{"compound": "wurtzite GaN", "space_group": "P6_3mc, no. 186", "system": "(N_{i}–Fe_{Ga}) defect complex, charge +1, spin 5/2, about C1 symmetry, nucleus: Ga with 4 N at 1.89 to 2.09 Å, 3.48 Å from the atom with the most spin", "method": "PBEsol on HSE06 geometries", "remark": "a state with opposed spins is lower; not HSE06's ground state; the isotropic part lacks core polarization", "gallium-69 contact hyperfine constant [MHz]": 17.2, "⁶⁹Ga anisotropic hyperfine parameter b (A∥ = a + 2b) [MHz]": 3.34}